DFT results

Crystal, Case, Method, Remark, Segregation energy from the same sort of site in bulk RuAl (negative if bound) at the most stable site [eV]
F_i at the Σ5 (310)[001] STGB in RuAl (CsCl type), solute coverage of 1.18 nm⁻², DFT (r2SCAN), not checked against measurements, -2.64